Simulation summary

Crystal & Symmetry & Functional & Result \\
\hline
NbRh6Zn5 & Cmmm & r2SCAN & Drude plasma energy ħΩ_p 3.99 eV; √⟨v_F²⟩ 4.76 ×10⁵ m/s; ρ·λ 16.0 ×10⁻¹⁶ Ω m²; smallest principal plasma frequency 3.43 eV; ωp,max 4.79 eV; ρλ product along the best axis 11.8 ×10⁻¹⁶ Ω m² \\
Sr2LuBiO6 & P21/c & r2SCAN & electron DOS effective mass 0.62 m₀; effective density of states at the conduction band edge at 300 K 1.2e+19 per cm³; energy of the next conduction band above the lowest one 0.02 eV; hole effective mass 2.2 m₀; hole DOS mass mdh 3.9 m₀; effective density of states in the valence band at 300 K 1.9e+20 per cm³ \\
Sr3CoInO6 & R-3c & r2SCAN+U shifted to the HSE06 gap & RI at 589 nm (polarization ⊥ c) 2.01; refractive index n in the crystallographic c direction at λ = 589 nm 2.13 \\
Au5Zn7 & C2/m & r2SCAN & Drude plasma energy ħΩ_p 6.65 eV; √⟨v_F²⟩ 10.4 ×10⁵ m/s; ρ·λ 12.3 ×10⁻¹⁶ Ω m²; smallest principal plasma frequency 5.06 eV; ωp,max 7.90 eV; ρλ product along the best axis 8.93 ×10⁻¹⁶ Ω m² \\
InTa2F11 & Ibam & HSE06 & theoretical min. direct gap 4.04 eV; theoretical energy gap including spin-orbit interaction 3.91 eV; theoretical direct band gap with SOC 3.92 eV \\
Ti2FeIn & P4/mmm & r2SCAN & interband ε2 averaged over 800–2500 nm 30 \\
InTiNbO6 & P-31c & HSE06 & theoretical VBM–CBM gap 4.05 eV \\
Sr4GaNbO8 & P21/c & r2SCAN & n(Ga 4s) per atom summed over filled states 0.5; occupied Ga 4s band center relative to the valence band maximum -4.64 eV; n(Ga 4p) per atom summed over filled states 0.9; occupied Ga 4p band center relative to the valence band maximum -2.35 eV; n(Nb 4d) per atom summed over filled states 2.6; occupied Nb 4d band center relative to the valence band maximum -3.33 eV \\
Ti5NbCo4 & P4/mmm & r2SCAN & elastic constant C11 269 GPa; elastic constant C12 91.5 GPa; elastic constant C13 116 GPa; elastic constant C33 213 GPa; elastic constant C44 84.5 GPa; elastic constant C66 64.8 GPa \\
NaAgUSe3 & Cmcm & r2SCAN+rVV10 & conduction-band effective mass 10.00 m₀ \\
Ag2CrTi2S6 & C2/m & HSE06 & theoretical VBM–CBM gap 1.15 eV \\
NaIn2AlCl6 & P-3m1 & r2SCAN+rVV10 & mean Bader charge on sodium atoms 0.88 e; mean Bader charge on indium atoms 0.82 e; mean Bader charge on aluminum atoms 2.47 e; mean Bader charge on chlorine atoms -0.83 e \\
CsBiMgBr6 & P312 & r2SCAN shifted to the HSE06 gap + SOC & direct absorption edge (α = 1 μm⁻¹) 3.26 eV; theoretical blueshift of the absorption onset from the bandgap 0.03 eV; direct absorption edge (α = 10 μm⁻¹) 3.32 eV; direct absorption coefficient at 589 nm 0.00 per μm; ideal solar cell efficiency η (thickness L = 0.5 μm, direct absorption) 2.5 % \\
L12 VIr3 & - & r2SCAN & V–Ir nearest-neighbor distance 2.69 angstrom \\
CaGa2Bi & P4/mmm & r2SCAN & intensity reflection coefficient at 450 nm 74 %; intensity reflection coefficient at 550 nm 75 %; intensity reflection coefficient at 633 nm 75 %; intensity reflection coefficient at 650 nm 74 % \\
Cu3Zn2Ga & Cmmm & r2SCAN & intensity reflection coefficient at 450 nm 59 %; intensity reflection coefficient at 550 nm 57 %; intensity reflection coefficient at 633 nm 60 %; intensity reflection coefficient at 650 nm 62 % \\
La9Sb16Br3 & P63/m & r2SCAN+rVV10 & theoretical min. direct gap 0.27 eV; theoretical energy gap including spin-orbit interaction 0.21 eV \\
δ-ZnAu2(CN)4 & C2/c & r2SCAN & elastic constant C46 2.6 GPa \\
DyCo2B2 & I4/mmm & r2SCAN & Drude plasma energy ħΩ_p 4.39 eV; √⟨v_F²⟩ 5.55 ×10⁵ m/s; ρ·λ 14.4 ×10⁻¹⁶ Ω m²; smallest principal plasma frequency 3.91 eV; ωp,max 5.21 eV; ρλ product along the best axis 9.88 ×10⁻¹⁶ Ω m² \\
C13H15N3O2 & P21/m & r2SCAN+rVV10 & conduction-band effective mass 5.10 m₀ \\
MnRh5Se8 & F-43m & r2SCAN & ∂Eg/∂p -14.6 meV/GPa; theoretical dE_g/d ln V 1.37 eV; log-log slope of magnetic moment versus volume 0.88; bulk modulus (K) 93.6 GPa \\
Ni3Pd2Cu & C2/m & r2SCAN & atomic volume 12.3 Å3/atom \\
RbAg2CuSe2 & Pnnm & r2SCAN+rVV10 & formation energy -0.45 eV/atom \\
TaNbZn & Cmme & r2SCAN & energy width ΔE of the hyperbolic window 0.00 eV; interband ε2 averaged over 800–2500 nm 54 \\